Simulation summary

| formula | case | theory | result |
|---|---|---|---|
| third transition state in the aqueous cleavage of the Ge-O bond of Ge(OH)3-OSiH3 (a cluster model of SiGe's oxide) by HF | 1 further explicit water, etchant at 1 mol/L, associative path; at this point: Ge-O breaks | B3LYP-D4/C-PCM | Ge(central)–O(leaving) bond length 2.627 Å; imaginary frequency (absolute value) 90 1/cm |
| the first transition state in the aqueous cleavage of the Ge-O bond of Ge(OH)3-OSiH3 (a cluster model of SiGe's oxide) by water | 4 further explicit waters, in pure water, associative path; at this point: Ge-O forms | B3LYP-D4/C-PCM | Ge(central)–O(leaving) bond length 1.784 Å; imaginary frequency (absolute value) 51 1/cm; forming Ge–O bond distance 2.710 Å; angle between the incoming and leaving groups at the reaction center 175 degrees |
| sixth intermediate in the aqueous cleavage of the Ge-O bond of Ge(OH)3-OSiH3 (a cluster model of SiGe's oxide) by oxalic acid | 3 further explicit waters, etchant at 1 mol/L, associative path; at this point: adduct | B3LYP-D4/C-PCM | Ge(central)–O(leaving) bond length 2.112 Å |
| intermediate in the aqueous cleavage of the Ge-O bond of Ge(OH)3-OSiH3 (a cluster model of SiGe's oxide) by acid hydrolysis with H3O⁺ | no further explicit waters, etchant at 1 mol/L, associative path; at this point: adduct | B3LYP-D4/C-PCM | Ge(central)–O(leaving) bond length 2.040 Å |